Q: What does RPBE on rescaled r2SCAN geometries give for orthorhombic Ru$_2$Si (ruthenium silicide) (space group Pnma, no. 62) (remark: not checked against measurements)?
A: The area-normalised bulk conductance in the ballistic limit ([100] direction, 300 K) is 0.500 ×10¹⁵ S/m².

Q: What does PBEsol + non-self-consistent spin-orbit coupling on rescaled r2SCAN geometries give for cubic intermetallic Mo$_3$Al (space group Pm$\bar{3}$n, no. 223) (remark: not checked against measurements)?
A: The area-normalised bulk conductance in the ballistic limit ([10$\bar{1}$] direction, 300 K) is 0.482 ×10¹⁵ S/m².

Task: estimate the r2SCAN result for tetragonal tungsten disilicide (space group I4/mmm, no. 139) (remark: not checked against measurements).
Answer: area-normalised bulk conductance in the ballistic limit ([100] direction, 300 K) 0.129 ×10¹⁵ S/m²

Task: estimate the PBEsol on rescaled r2SCAN geometries result for cubic titanium nitride (space group Fm$\bar{3}$m, no. 225) (remark: not checked against measurements).
Answer: area-normalised bulk conductance in the ballistic limit ([011] direction, 300 K) 1.27 ×10¹⁵ S/m²

Q: What does PBEsol + non-self-consistent spin-orbit coupling on rescaled r2SCAN geometries give for tetragonal tantalum phosphide (space group I4$_1$md, no. 109) (remark: not checked against measurements)?
A: The area-normalised bulk conductance in the ballistic limit ([11$\bar{1}$] direction, 300 K) is 0.0236 ×10¹⁵ S/m².

Task: estimate the PBEsol on rescaled r2SCAN geometries result for tetragonal tantalum arsenide (space group I4$_1$md, no. 109) (remark: not checked against measurements).
Answer: area-normalised bulk conductance in the ballistic limit ([11$\bar{1}$] direction, 300 K) 0.0249 ×10¹⁵ S/m²

Q: What does r2SCAN give for orthorhombic titanium disilicide (space group Fddd, no. 70) (a < b < c) (remark: not checked against measurements)?
A: The area-normalised bulk conductance in the ballistic limit ([10$\bar{1}$] direction, 300 K) is 0.583 ×10¹⁵ S/m².

Q: What does r2SCAN give for W (space group Im-3m) (remark: not checked against measurements)?
A: The area-normalised bulk conductance in the ballistic limit ([001] direction, 300 K) is 0.875 ×10¹⁵ S/m².